Computed values

[optB88-vdW//rev-vdW-DF2] the reaction Si2H6* + Cl* → SiH3SiH2* + HCl* on Ni/Si-terminated NiSi(111) precovered with 6.9 Cl per nm², 1.16 nm² cell (remark: the same calculation in rev-vdW-DF2 missed its lab check on clean surfaces' barriers; the surface itself rearranges): reverse activation barrier from the separately adsorbed products = 1.21 eV
[r²SCAN on HSE06 geometries] 4H-carborundum [P63mc, no. 186], titanium–nitrogen defect pair (Ti_Si–N_i), 4H polytype, charge +2, spin 1/2, on the quasi-cubic site of Si, about Cs symmetry, nucleus: C with 4 Si at 1.83 to 1.89 Å, 2.69 Å from the atom with the most spin, mean of 2 alike: ∫(ρ↑ − ρ↓) dV over the atom's Voronoi cell = 0.019 electrons